r²SCAN predicts that the (100) surface of MnSiN2 (Pna21) (ending in N over MnSi) has an outward relaxation of surface N atoms relative to the slab center of -0.06 Å.
r2SCAN+rVV10 with HSE06 band edges gives a vacancy on the oxygen sublattice in alpha-O2Pt (P63mc) (2a site at (0, 0, 0.11)) an emission linewidth at room temperature for hole capture by the -1 charge state of 0.30 eV.